Computed values

Within SCAN+rVV10, InGa3P3As (space group P3m1) is found to have a volume of 22.0 Å³ per atom.

Within DFT-PBEsol, β-Lu2Si2O7 (+3% biaxial strain in the (100) plane) is found to have an energy relative to the unstrained cell of 14.68 meV/atom and a mean in-plane stress, positive in tension of 6.272 GPa.

Sr2Ag2AsPO8 (space group Amm2) (+2% uniaxial strain along [010]) was studied in DFT-r2SCAN (remark: without LO-TO splitting), where its highest zone-center phonon equals 1011 cm⁻¹.

stannite-type Ag2ZnGeS4 was studied in DFT-PBEsol (remark: without LO-TO splitting), where its highest zone-center phonon equals 367 cm⁻¹.